Computed values

* WSi2 (space group C222), temperature: 600, bands: hse06: Boltzmann transport with scattering in proportion to the density of states (r²SCAN's bands fitted to HSE06's, with spin-orbit coupling) thermoelectric power of the undoped compound at 600 K, with relaxation time inversely proportional to the density of states -33 μV K⁻¹